r2SCAN predicts that tantalum niobium arsenide (TaNb2As) (I-4, no. 82) has a mean Bader basin volume (Ta) of 17.6 Å³, a mean Bader basin volume (Nb) of 16.2 Å³ and a mean Bader basin volume (As) of 19.1 Å³.
r2SCAN+rVV10 gives C12H14N2O (P-1, no. 2) a mean Bader basin volume (C) of 9.4 Å³, a mean Bader basin volume (H) of 6.2 Å³, a mean Bader basin volume (O) of 17.9 Å³ and a mean Bader basin volume (N) of 14.2 Å³.
r2SCAN gives CaLaON (R3m) a mean Bader basin volume (Ca) of 12.7 Å³, a mean Bader basin volume (La) of 19.3 Å³, a mean Bader basin volume (O) of 16.5 Å³ and a mean Bader basin volume (N) of 17.8 Å³.
r2SCAN+U+rVV10 gives cesium molybdenum chloride (Cs2MoCl6) (Fm-3m, no. 225) a mean Bader basin volume (Cs) of 35.1 Å³, a mean Bader basin volume (Mo) of 12.3 Å³ and a mean Bader basin volume (Cl) of 30.2 Å³.